Computed values

We ran r2SCAN+rVV10 on Ca2CdCl6 (C2/m) and found that its electron mass (along b) is 0.44 m_e, its electron mass (at 2° from [101]) is 0.60 m_e and its electron mass (at 24° from [10−1]) is 0.66 m_e.
When TlEuPS4 (Pnma) is calculated with r2SCAN+rVV10, the electron mass (along a) is 0.56 m_e, the electron mass (along c) is 0.59 m_e and the electron mass (along b) is 0.86 m_e.
We ran r²SCAN on Er3CuGeS7 (P63) and found that its electron mass (in the ab plane) is 0.96 m_e and its electron mass (along c) is 0.41 m_e.
We ran r2SCAN+rVV10 on C13H12O5 (P2_1) and found that its electron mass (at 14° from the normal to the ab plane) is 12 m_e, its electron mass (at 14° from a) is 15 m_e and its electron mass (along b) is 23 m_e.
When P4N4Cl8 (P4_2/n) is calculated with r2SCAN+rVV10, the electron mass (in the ab plane) is 1.5 m_e and the electron mass (along c) is 1.9 m_e.
When Ag2Cr2O7 (C2/m) is calculated with r²SCAN, the electron mass (at 7° from [10−1]) is 1.3 m_e, the electron mass (at 22° from the normal to the ab plane) is 2.9 m_e and the electron mass (along b) is 4.8 m_e.
When Tl2ZnGeS4 (I-42m) is calculated with r2SCAN+rVV10, the electron mass (in the ab plane) is 0.57 m_e and the electron mass (along c) is 0.20 m_e.
We ran r2SCAN+U on CsSn2VF8 (P-1) and found that its electron mass (at 9° from [1−1−1]) is 34 m_e and its electron mass (at 5° from [1−11]) is 40 m_e.
When Mg2TeO5 (C2/c) is calculated with r²SCAN, the electron mass (along b) is 0.43 m_e, the electron mass (at 2° from the normal to the ab plane) is 0.47 m_e and the electron mass (at 2° from a) is 0.56 m_e.
We ran r²SCAN on BiAsO4 (Pmn2_1) and found that its electron mass (along b) is 0.61 m_e, its electron mass (along c) is 0.85 m_e and its electron mass (along a) is 1.8 m_e.
We ran r²SCAN on Na3Li2ReO6 (C2/m) and found that its electron mass (at 4° from the normal to the bc plane) is 2.1 m_e, its electron mass (along b) is 2.1 m_e and its electron mass (at 4° from c) is 3.0 m_e.
We ran r2SCAN+U on MnVP2O7 (C2) and found that its electron mass (at 5° from [101]) is 0.48 m_e, its electron mass (along b) is 0.50 m_e and its electron mass (at 21° from c) is 0.53 m_e.
When CsTl2MgCl5 (Immm) is calculated with r2SCAN+rVV10, the electron mass (along c) is 0.56 m_e, the electron mass (along a) is 0.97 m_e and the electron mass (along b) is 3.8 m_e.
When LiAgHfSe3 (P2_1/m) is calculated with r²SCAN, the electron mass (along b) is 0.42 m_e and the electron mass (along a) is 2.5 m_e.
When KTlCaCl4 (I4mm) is calculated with r2SCAN+rVV10, the electron mass (in the ab plane) is 0.69 m_e.
We ran r2SCAN+rVV10 on TbH2Br (R-3m) and found that its electron mass (in the ab plane) is 0.72 m_e and its electron mass (along c) is 1.0 m_e.
We ran r²SCAN on NaBC4O8 (Cmcm) and found that its electron mass (along a) is 4.4 m_e, its electron mass (along b) is 4.9 m_e and its electron mass (along c) is 7.5 m_e.
When Sr4GeTe5 (I4) is calculated with r2SCAN+rVV10, the electron mass (in the ab plane) is 0.49 m_e and the electron mass (along c) is 0.35 m_e.
When RbBiO3 (R-3) is calculated with r²SCAN, the electron mass (in the ab plane) is 0.42 m_e and the electron mass (along c) is 0.85 m_e.
We ran r²SCAN on K2B12F12·4H2O (P-1) and found that its electron mass (at 4° from [111]) is 0.70 m_e, its electron mass (at 12° from [1−10]) is 0.85 m_e and its electron mass (at 16° from [11−1]) is 0.93 m_e.
When K3Ni2PaO6 (C2/m) is calculated with r2SCAN+U, the electron mass (along [101]) is 16 m_e and the electron mass (at 8° from [10−1]) is 45 m_e.
When C6H12N2O8S3Zn (P2_1) is calculated with r2SCAN+rVV10, the electron mass (along b) is 5.0 m_e and the electron mass (along a) is 6.2 m_e.
We ran r2SCAN+rVV10 on CsAuSnS3 (C2/m) and found that its electron mass (along b) is 0.24 m_e, its electron mass (at 10° from c) is 0.65 m_e and its electron mass (at 10° from the normal to the bc plane) is 2.2 m_e.
We ran r²SCAN on Sr3Ca4Sn4 (Immm) and found that its electron mass (along b) is 0.18 m_e, its electron mass (along a) is 1.6 m_e and its electron mass (along c) is 8.4 m_e.
We ran r2SCAN+rVV10 on C14H18F4I2N2S2 (P-1) and found that its electron mass (along [1−10]) is 1.1 m_e and its electron mass (at 9° from [110]) is 3.7 m_e.
We ran r²SCAN on BaSr2RhO6 (P21/c) and found that its electron mass (along b) is 3.9 m_e and its electron mass (along c) is 5.6 m_e.
When GaGeI3 (Cmcm) is calculated with r2SCAN+rVV10, the electron mass (along a) is 0.22 m_e, the electron mass (along c) is 0.48 m_e and the electron mass (along b) is 0.49 m_e.
When MgMnSnO4 (Imma) is calculated with r2SCAN+U, the electron mass (along b) is 0.32 m_e, the electron mass (along c) is 0.34 m_e and the electron mass (along a) is 0.35 m_e.
We ran r2SCAN+rVV10 on AgCmSe2 (P-421m) and found that its electron mass (in the ab plane) is 0.34 m_e and its electron mass (along c) is 0.31 m_e.
We ran r²SCAN on RbK2Zn2F7 (I4/mmm) and found that its electron mass (in the ab plane) is 0.49 m_e and its electron mass (along c) is 0.57 m_e.
We ran r2SCAN+rVV10 on RbGaSn2F8 (P-1) and found that its electron mass (at 16° from the normal to the ac plane) is 0.43 m_e, its electron mass (at 17° from a) is 0.69 m_e and its electron mass (at 19° from the normal to the ab plane) is 0.99 m_e.
When C6H10S2 (P2_1/c) is calculated with r2SCAN+rVV10, the electron mass (along a) is 0.28 m_e.